DFT results

Compound	Symmetry	System	Method	Remark	Result	experiment
magnesium dioxide	#166	-	MACE-MPA-0 (machine-learned potential)	-	formation energy -1.8 eV per atom	MgO2 (Pa-3): formation enthalpy -148.9 kcal/mol (298 K)
Ta4C5(001)	#87	6.6 Å film	PBE	-	mean distance to the nearest neighbour 2.132 Å; distance between the film's outermost nuclei 4.760 Å; shortest distance between two atoms 2.077 Å	-
zirconium oxide	#62	-	HSE06@PBE	-	computed widest gap near the Fermi level 6.196 eV; computed gap between filled and empty levels 6.196 eV	ZrO2 (phase not stated): band gap 5.8 eV (gate oxide)
La2Li6C2SeS	#8	-	AM05	doubtful: it includes the strain energy of another functional's geometry	energy of mixing from Li3LaCS and Li3LaCSe in the P3m1 structure 2.762 meV/atom	-
ZrTiSi2	Pmc21	-	r2SCAN	-	density of states within about 0.2 eV of the Fermi level 0.262 states/eV per atom	-
Bi2O2BrCl	Imma	-	PBE+D3(BJ)	-	formation energy -1.4 eV per atom	-
molybdenum mononitride(11-20)	#194	5.7 Å film	PET-OMat-S (machine-learned potential)	-	surface energy 1.9 J/m²	-
orthorhombic platinum monogermanide	-	-	AM05	-	computed band gap 0.0 eV	band gap 0 eV (B31, a metal, no gap)
SnHfSr2O6	#12	Al_Sn defect, 1 in 4	SevenNet-l3i5 (machine-learned potential)	-	substitution energy -1.8 eV	-
D022 Pd3Nb(100)	-	7.8 Å film	PBEsol	-	density of states within about 0.2 eV of the Fermi level 0.920 states/eV per atom	-
W3TaSe4Te4	#156	Sb_Te defect (site 2 of 4), 1 in 12	LDA	-	density of states within about 0.4 eV of the Fermi level 0.422 states/eV per atom	-
3R-molybdenum(IV) selenide	#160	free-standing 2D crystal, 1 layer	PBE	-	ionization energy 5.3 eV	-